| compound | symmetry | method | density of states within about 0.2 eV of the Fermi energy [states/eV per atom] | ⟨v_F⟩ [10⁵ m/s] | Voigt–Reuss–Hill shear modulus [GPa] | Hill-averaged Young's modulus [GPa] | ν (Hill average) | polycrystalline longitudinal sound velocity [km/s] |
|---|---|---|---|---|---|---|---|---|
| Ca2AgMg | Amm2 | DFT (PBEsol) | 0.723 | 4.903 | 11.53 | 30.66 | 0.330 | 3.840 |